First-principles data

| Crystal | Case | Method | Remark | Result |
|---|---|---|---|---|
| activated complex through which WF6 and TiCl4 exchange ligands in the gas phase to form WClF5 and TiCl3F | singlet path, step 1 of 2 | ωB97X-D3(BJ) | - | W–F distance (bond broken in the reaction) 1.93 Å; tungsten-fluorine bond order from Mayer analysis for the bond that the reaction breaks 0.72; Ti–Cl distance (bond broken in the reaction) 2.25 Å; titanium-chlorine bond order from Mayer analysis for the bond that the reaction breaks 0.91; W–Cl distance (bond formed in the reaction) 2.99 Å; Mayer bond order of the W–Cl bond formed in the reaction 0.25 |
| reaction WF6(g) + SiH2Cl2(g) → W(SiHCl2)F5(g) + HF(g) | - | ωB97X-D3(BJ) | - | reacting W-F bond length in reactant 1 1.84 Å; Mayer bond order of the reacting W-F bond in the first reactant 1.09; Hirshfeld charge of W in the first reactant 0.99 e; H–Si interatomic distance for the bond undergoing reaction in the second reactant 1.47 Å; Mayer's bond order for the reacting hydrogen-silicon bond in the second-listed reactant 0.94 |
| transition state for WF6 + Si(OSiH3)3 → WF5 + SiF(OSiH3)3 in the gas phase | doublet path; second reactant: a molecular model of an E′ centre, which is a threefold Si with an unpaired electron; surface modeled: silica | ωB97X-D3(BJ) | - | length of the W-F bond being cleaved 1.86 Å; W–F Mayer BO (bond being broken) 0.96; forming Si–F bond length 2.92 Å; Mayer's bond order for the nascent silicon-fluorine bond 0.05 |
| the transition state of the gas-phase abstraction WF6 + SiCl3 → WF5 + SiCl3F | doublet path | ωB97X-D3(BJ) | - | length of the W-F bond being cleaved 1.88 Å; W–F Mayer BO (bond being broken) 0.89; forming Si–F bond length 2.59 Å; Mayer's bond order for the nascent silicon-fluorine bond 0.12 |
| entrance-channel complex of the gas-phase WF6 + Al(CH3)2Cl → WClF5 + Al(CH3)2F exchange reaction | singlet | ωB97X-D3(BJ) | - | W–F distance (bond broken in the reaction) 1.89 Å; tungsten-fluorine bond order from Mayer analysis for the bond that the reaction breaks 0.82; Al–Cl distance (bond broken in the reaction) 2.14 Å; aluminum-chlorine bond order from Mayer analysis for the bond that the reaction breaks 1.06; W–Cl distance (bond formed in the reaction) 4.03 Å; Mayer bond order of the W–Cl bond formed in the reaction 0.04 |
| the transition state of the gas-phase protolysis WF6 + CH3CH(CH3)OH → W(CH3CH(CH3)O)F5 + HF | singlet path | ωB97X-D3(BJ) | - | length of the W-F bond being cleaved 2.24 Å; W–F Mayer BO (bond being broken) 0.45; length of the H-O bond being cleaved 1.27 Å; H–O Mayer BO (bond being broken) 0.34; forming W–O bond length 1.99 Å; Mayer's bond order for the nascent tungsten-oxygen bond 0.86 |
| gaseous WF(OH) | name: fluoro(hydroxo)tungsten | ωB97X-D3(BJ) | a ground state's spin is unsure | W–F distance 1.846 Å; W–O distance 1.815 Å; ∠F–W–O 179 ° |
| the product complex of the gas-phase protolysis WF6 + H2O2 → W(OOH)F5 + HF | singlet | ωB97X-D3(BJ) | - | W–F distance (bond broken in the reaction) 3.69 Å; tungsten-fluorine bond order from Mayer analysis for the bond that the reaction breaks 0.04; H–O distance (bond broken in the reaction) 3.11 Å; hydrogen-oxygen bond order from Mayer analysis for the bond that the reaction breaks 0.00; W–O distance (bond formed in the reaction) 1.93 Å; Mayer bond order of the W–O bond formed in the reaction 1.49 |
| homogeneous gas reaction in which WOF4 and SiH2Cl2 swap ligands to yield WOClF3 and SiH2ClF | - | ωB97X-D3(BJ) | - | reacting W-F bond length in reactant 1 1.85 Å; Mayer bond order of the reacting W-F bond in the first reactant 1.02; Hirshfeld charge of W in the first reactant 1.01 e; Si–Cl interatomic distance for the bond undergoing reaction in the second reactant 2.04 Å; Mayer's bond order for the reacting silicon-chlorine bond in the second-listed reactant 1.18; Hirshfeld charge of the silicon atom in the second reactant 0.35 e |
| gaseous WF3 | name: tungsten trifluoride | ωB97X-D3(BJ) | a ground state's spin is unsure | W–F distance (center to ligand) 1.874 Å; θ(F–W–F) 120 ° |
| gas-phase reaction WF6 + cyclo[OSiH2OSiH2OSiH2OSiH2] → W(OSiH2OSiH2OSiH2OSiH2F)F5 | second reactant: a molecular model of a siloxane ring of four Si; surface modeled: silica | ωB97X-D3(BJ) | - | W–F distance in the product (broken bond) 3.66 Å; MBO of the broken W–F bond in the product 0.00; W–O internuclear separation for the product's new bond 1.81 Å; W-O Mayer BO (bond formed, product) 1.29; Si–F internuclear separation for the product's new bond 1.61 Å; Si-F Mayer BO (bond formed, product) 1.02 |
| gas-phase reaction WF6 + SiH3NHSiH3 → W(N(SiH3)2)F5 + HF | second reactant: a molecular model of an imide bridge; surface modeled: silicon nitride | ωB97X-D3(BJ) | - | reacting W-F bond length in reactant 1 1.84 Å; Mayer bond order of the reacting W-F bond in the first reactant 1.09; Hirshfeld charge of W in the first reactant 0.99 e; H–N interatomic distance for the bond undergoing reaction in the second reactant 1.01 Å; Mayer's bond order for the reacting hydrogen-nitrogen bond in the second-listed reactant 0.91 |
| the product complex of the gas-phase reaction WF6 + Si(OH)2(OSiH3)2 → W(OSi(OH)(OSiH3)2)F5 + HF | singlet; second reactant: a molecular model of a geminal silanol; surface modeled: silica | ωB97X-D3(BJ) | - | W–F distance (bond broken in the reaction) 4.09 Å; tungsten-fluorine bond order from Mayer analysis for the bond that the reaction breaks 0.00; H–O distance (bond broken in the reaction) 3.16 Å; hydrogen-oxygen bond order from Mayer analysis for the bond that the reaction breaks 0.00; W–O distance (bond formed in the reaction) 1.81 Å; Mayer bond order of the W–O bond formed in the reaction 1.34 |
| the gas-phase reaction WF6 + Si(NH2)4 → W(NH2)F5 + SiF(NH2)3 | second reactant: a molecular model of an amino group; surface modeled: silicon nitride | ωB97X-D3(BJ) | - | reacting W-F bond length in reactant 1 1.84 Å; Mayer bond order of the reacting W-F bond in the first reactant 1.09; Hirshfeld charge of W in the first reactant 0.99 e; Si–N interatomic distance for the bond undergoing reaction in the second reactant 1.72 Å; Mayer's bond order for the reacting silicon-nitrogen bond in the second-listed reactant 1.18; Hirshfeld charge of the silicon atom in the second reactant 0.46 e |
| gas-phase reaction WF6 + B(OH)(OSiH3)2 → W(OB(OSiH3)2)F5 + HF | second reactant: a molecular model of boron's hydroxyl; surface modeled: silica | ωB97X-D3(BJ) | - | reacting W-F bond length in reactant 1 1.84 Å; Mayer bond order of the reacting W-F bond in the first reactant 1.09; Hirshfeld charge of W in the first reactant 0.99 e; H–O interatomic distance for the bond undergoing reaction in the second reactant 0.96 Å; Mayer's bond order for the reacting hydrogen-oxygen bond in the second-listed reactant 0.91 |
| activated complex through which WF6 and AlH3 exchange ligands in the gas phase to form WHF5 and AlH2F | singlet path, step 1 of 2 | ωB97X-D3(BJ) | - | W–F distance (bond broken in the reaction) 1.94 Å; tungsten-fluorine bond order from Mayer analysis for the bond that the reaction breaks 0.71; Al–H distance (bond broken in the reaction) 1.60 Å; aluminum-hydrogen bond order from Mayer analysis for the bond that the reaction breaks 0.84; W–H distance (bond formed in the reaction) 2.90 Å; Mayer bond order of the W–H bond formed in the reaction 0.13 |
| gaseous WF4⁺ | doublet, cation of: tungsten tetrafluoride | ωB97X-D3(BJ) | - | W–F distance (center to ligand) 1.792 Å; smallest F–W–F valence angle 101 °; widest angle at tungsten between two W–F bonds 129 ° |
| reactant complex (RC) for the abstraction WF6(g) + H(g) → WF5(g) + HF(g) | doublet | ωB97X-D3(BJ) | - | W–F distance (bond broken in the reaction) 1.84 Å; tungsten-fluorine bond order from Mayer analysis for the bond that the reaction breaks 1.09; H–F distance (bond formed in the reaction) 3.45 Å; Mayer bond order of the H–F bond formed in the reaction 0.00 |
| product complex of the gas-phase reaction WF6 + Si(OOH)(OSiH3)3 → W(OOSi(OSiH3)3)F5 + HF | singlet; second reactant: a molecular model of a hydroperoxide; surface modeled: silica | ωB97X-D3(BJ) | - | W–F distance (bond broken in the reaction) 3.98 Å; tungsten-fluorine bond order from Mayer analysis for the bond that the reaction breaks 0.03; H–O distance (bond broken in the reaction) 3.32 Å; hydrogen-oxygen bond order from Mayer analysis for the bond that the reaction breaks 0.00; W–O distance (bond formed in the reaction) 1.94 Å; Mayer bond order of the W–O bond formed in the reaction 0.98 |
| the product complex of the gas-phase protolysis WOF4 + HI → WOF3I + HF | singlet | ωB97X-D3(BJ) | - | W–F distance (bond broken in the reaction) 2.50 Å; tungsten-fluorine bond order from Mayer analysis for the bond that the reaction breaks 0.18; H–I distance (bond broken in the reaction) 2.71 Å; hydrogen-iodine bond order from Mayer analysis for the bond that the reaction breaks 0.05; W–I distance (bond formed in the reaction) 2.67 Å; Mayer bond order of the W–I bond formed in the reaction 0.99 |
| product complex of the gas-phase reaction WF6 + Si(OH)(NH2)3 → W(OSi(NH2)3)F5 + HF | singlet; second reactant: a molecular model of a silanol on nitride; surface modeled: silicon nitride | ωB97X-D3(BJ) | - | W–F distance (bond broken in the reaction) 5.29 Å; tungsten-fluorine bond order from Mayer analysis for the bond that the reaction breaks 0.00; H–O distance (bond broken in the reaction) 3.31 Å; hydrogen-oxygen bond order from Mayer analysis for the bond that the reaction breaks 0.00; W–O distance (bond formed in the reaction) 1.81 Å; Mayer bond order of the W–O bond formed in the reaction 1.33 |
| gas-phase reaction WF6 + Si(CH3)(OSiH3)3 → W(CH3)F5 + SiF(OSiH3)3 | second reactant: a molecular model of a methyl; surface modeled: a low-k organosilicate | ωB97X-D3(BJ) | - | reacting W-F bond length in reactant 1 1.84 Å; Mayer bond order of the reacting W-F bond in the first reactant 1.09; Hirshfeld charge of W in the first reactant 0.99 e; Si–C interatomic distance for the bond undergoing reaction in the second reactant 1.84 Å; Mayer's bond order for the reacting silicon-carbon bond in the second-listed reactant 1.22; Hirshfeld atomic charge of Si at the reaction center in reactant 2 0.57 e |
| post-reaction complex of the gas-phase protolysis WOF4 + HCl → WOClF3 + HF | singlet | ωB97X-D3(BJ) | - | W–F distance (bond broken in the reaction) 2.50 Å; tungsten-fluorine bond order from Mayer analysis for the bond that the reaction breaks 0.17; H–Cl distance (bond broken in the reaction) 2.60 Å; hydrogen-chlorine bond order from Mayer analysis for the bond that the reaction breaks 0.03; W–Cl distance (bond formed in the reaction) 2.31 Å; Mayer bond order of the W–Cl bond formed in the reaction 1.02 |
| the gas-phase ligand exchange WF6 + SiH2Cl2 → WClF5 + SiH2ClF | - | ωB97X-D3(BJ) | - | reacting W-F bond length in reactant 1 1.84 Å; Mayer bond order of the reacting W-F bond in the first reactant 1.09; Hirshfeld charge of W in the first reactant 0.99 e; Si–Cl interatomic distance for the bond undergoing reaction in the second reactant 2.04 Å; Mayer's bond order for the reacting silicon-chlorine bond in the second-listed reactant 1.18; Hirshfeld charge of the silicon atom in the second reactant 0.35 e |
| reaction WOF4(g) + SiH4(g) → WO(SiH3)F3(g) + HF(g) | - | ωB97X-D3(BJ) | - | reacting W-F bond length in reactant 1 1.85 Å; Mayer bond order of the reacting W-F bond in the first reactant 1.02; Hirshfeld charge of W in the first reactant 1.01 e; H–Si interatomic distance for the bond undergoing reaction in the second reactant 1.48 Å; Mayer's bond order for the reacting hydrogen-silicon bond in the second-listed reactant 0.96 |
| the product complex of the gas-phase reaction WF6 + SiH(NH2)3 → WHF5 + SiF(NH2)3 | singlet; second reactant: a molecular model of a hydride on nitride; surface modeled: silicon nitride | ωB97X-D3(BJ) | - | W–F distance (bond broken in the reaction) 3.82 Å; tungsten-fluorine bond order from Mayer analysis for the bond that the reaction breaks 0.00; Si–H distance (bond broken in the reaction) 2.59 Å; silicon-hydrogen bond order from Mayer analysis for the bond that the reaction breaks 0.00; W–H distance (bond formed in the reaction) 1.68 Å; Mayer bond order of the W–H bond formed in the reaction 0.94 |
| gaseous WF3⁺ | singlet, cation of: tungsten trifluoride | ωB97X-D3(BJ) | a ground state's spin is unsure | W–F distance (center to ligand) 1.777 Å; smallest F–W–F valence angle 116 °; widest angle at tungsten between two W–F bonds 124 ° |
| homogeneous gas reaction in which WF6 and Al(CH3)3 swap ligands to yield W(CH3)F5 and Al(CH3)2F | - | ωB97X-D3(BJ) | - | reacting W-F bond length in reactant 1 1.84 Å; Mayer bond order of the reacting W-F bond in the first reactant 1.09; Hirshfeld charge of W in the first reactant 0.99 e; Al–C interatomic distance for the bond undergoing reaction in the second reactant 1.96 Å; Mayer's bond order for the reacting aluminum-carbon bond in the second-listed reactant 1.05; Hirshfeld charge of the aluminum atom in the second reactant 0.59 e |
| gaseous WF2Cl3⁺ | singlet, cation of: trichlorodifluorotungsten | ωB97X-D3(BJ) | - | W–F distance (center to ligand) 1.822 Å; W–Cl distance (center to ligand) 2.178 Å; θ(Cl–W–Cl) 120 °; ∠Cl–W–F 90 °; θ(F–W–F) 180 ° |
| the reactant complex of the gas-phase ligand exchange WOF4 + Al(CH3)3 → WO(CH3)F3 + Al(CH3)2F | singlet | ωB97X-D3(BJ) | - | W–F distance (bond broken in the reaction) 1.84 Å; tungsten-fluorine bond order from Mayer analysis for the bond that the reaction breaks 1.06; Al–C distance (bond broken in the reaction) 1.97 Å; aluminum-carbon bond order from Mayer analysis for the bond that the reaction breaks 1.03; W–C distance (bond formed in the reaction) 3.77 Å; Mayer bond order of the W–C bond formed in the reaction 0.04 |
| the product complex of the gas-phase reaction WF6 + HOSiH2OSiH2OH → W(OSiH2OSiH2OH)F5 + HF | singlet; second reactant: a molecular model of a pair of neighbouring silanols; surface modeled: silica | ωB97X-D3(BJ) | - | W–F distance (bond broken in the reaction) 4.05 Å; tungsten-fluorine bond order from Mayer analysis for the bond that the reaction breaks 0.03; H–O distance (bond broken in the reaction) 3.17 Å; hydrogen-oxygen bond order from Mayer analysis for the bond that the reaction breaks 0.00; W–O distance (bond formed in the reaction) 1.81 Å; Mayer bond order of the W–O bond formed in the reaction 1.30 |
| activated complex through which WF6 and SiH2I2 exchange ligands in the gas phase to form WF5I and SiH2FI | singlet path | ωB97X-D3(BJ) | - | length of the W-F bond being cleaved 2.18 Å; W–F Mayer BO (bond being broken) 0.36; length of the Si-I bond being cleaved 2.71 Å; Si–I Mayer BO (bond being broken) 0.62; forming W–I bond length 2.80 Å; Mayer's bond order for the nascent tungsten-iodine bond 0.75 |